| formula | space group | case | theory | remark | result |
|---|---|---|---|---|---|
| Mn-Pd-Al compound MnPd2Al4 | #166 | - | LDA | doubtful: it includes the strain energy of another functional's geometry | ΔHf -0.61 eV per atom |
| AlGa2B2P5 | #160 | - | PET-OMAD-S (machine-learned potential) | - | average volume per atom 16.5 Å³/atom |
| Sc-Mn-Ag compound Sc2MnAg | #123 | - | PBEsol | - | theoretical density 6.062 g cm⁻³; avg. NN distance rNN 2.766 Å; unit-cell edge length a 3.141 Å; lattice constant c 7.015 Å; average nearest-neighbor distance at the 8-coordinate Mn site 2.697 Å |
| vanadium selenide (V2Se) | #129 | +2.4% uniaxial strain along [001] | rev-vdW-DF2 | - | density of states within about 0.2 eV of the Fermi energy 0.861 states/eV per atom; elastic strain energy 1.775 meV/atom; uniaxial stress (+ tensile, − compressive) 1.399 GPa |
| AlGa2NAs2 | #164 | - | PET-OMAD-S (machine-learned potential) | - | ΔHf 0.07 eV per atom |
| C4H7BrINTe2 | #9 | +2% uniaxial strain along [001], other dimensions held | PBEsol | - | theoretical min. direct gap 1.729 eV |
| MnLi2GeSe4 | #121 | spins parallel | PBEsol | - | unit-cell edge length a 5.629 Å; lattice constant c 11.66 Å; theoretical density 4.112 g cm⁻³; avg. NN distance rNN 2.423 Å |
| CuGdOSe | #129 | - | PBEsol | - | total magnetic moment per atom 1.75 μB per atom |